Crystal & Space group & System & Functional & Result \\
\hline
Cd$_4$BeSe$_2$Te$_3$ & Imm2, no. 44 & - & DFT (PBEsol) & electron effective mass 0.08 electron masses \\
HfTiN & Cmmm & +2.4% uniaxial strain along [010] & MACE-MPA-0 (machine-learned potential) & volume 14.1 Å³ per atom \\
hcp Ta & - & - & DFT (PBE) & density of states within about 0.2 eV of the Fermi level 1.289 states/eV per atom; mean Fermi velocity 4.809 10⁵ m/s \\
TaMoSe$_4$ & Pmmn, no. 59 & +3% biaxial strain in the (010) plane, other dimensions held & PBE+D3(BJ) & energy relative to the unstrained cell 21.72 meV/atom; mean in-plane stress, positive in tension 5.478 GPa \\